Computed values

Formula  Space group  Case  Functional  Remark  Result
adsorbed MoO2Br2 on Si-terminated Mo3Si(110)  -  -  r2SCAN+rVV10//rev-vdW-DF2  the same calculation in rev-vdW-DF2 missed its lab check  adsorption energy (negative values indicate binding) -3.62 eV; energy of formation from Mo(s), HBr(g), H2O(g) and H2(g) -4.08 eV
amorphous In-Ga-Zn-O (In:Ga:Zn = 1:1:4)  -  O atom (bonded to 1 In, 1 Ga and 1 Zn; 2.83 Å from the defect) at an O vacancy (charge +2; the missing O was bonded to 1 In and 3 Zn; nearest metals Zn at 2.4 Å, Zn at 2.4 Å, Zn at 2.4 Å, In at 2.6 Å and Zn at 3.1 Å)  r²SCAN  such values missed their lab check; a learned potential made the glass; includes a lasting rearrangement of the glass  C_Q(¹⁷O) 4.22 MHz; η (EFG) 0.52
zinc-blende SiC  -  substitutional molybdenum on the carbon site (Mo_C), charge +2, Mo relaxed off the site  HSE  from a small supercell, whose images affect the defect strongly  smallest eigenvalue of the on-site force-constant matrix of Mo 17.8 eV/Å²; Mo self-force constant in the principal direction of intermediate stiffness 32.2 eV/Å²; on-site spring constant k_max of molybdenum in the direction of greatest stiffness 32.2 eV/Å²
substitutional Al on the Mo site at the (112)[1-10] symmetric tilt grain boundary of C11b MoSi2  -  1.22 solute atoms per nm²  GGA-PBEsol  not checked against measurements  energy of segregation from the same kind of site in bulk MoSi2 to the most stable site (negative if bound) -1.45 eV
gas-phase reaction cyclo[CH(SiCl3)CHCHCHCH] → Cp + SiCl3  -  -  r2SCAN+rVV10//PBE0-D3(BJ)  not checked against measurements  Δ_rH(298 K) 286.9 kJ/mol
dissociation of adsorbed TiH(NH)F into adsorbed Ti(NH)F and H on the N/Ti-terminated TiN(100) surface  -  -  rev-vdW-DF2  this method puts whole depositions too far uphill  reaction energy for separately adsorbed reactants and products 1.04 eV
Bi2Ir  P2_1/c  r2SCAN structure, axes b < a < c  HSE06 + Boltzmann transport with a constant mean free path  the same calculation in r2SCAN missed its lab check; without dispersion, so weakly bound layers or chains may lie too far apart; its Fermi surface is small, so slight doping could change this greatly; so anisotropic that a polycrystal's value can lie far from the mean  Hall carrier concentration n_H at 295 K (from the magnitude of the mean R_H) 0.172 ×10²² cm⁻³; 295 K Hall mobility per nm of MFP 1.22 cm2/V·s
gaseous GeMeBr3  -  name: tribromo(methyl)germane  ωB97M-V//ωB97X-D3(BJ)  not checked against measurements  vertical ionization potential 10.58 eV; IP_ad 9.91 eV; EA_vert 0.26 eV; EA_adiab 1.60 eV; VDE (anion) 3.07 eV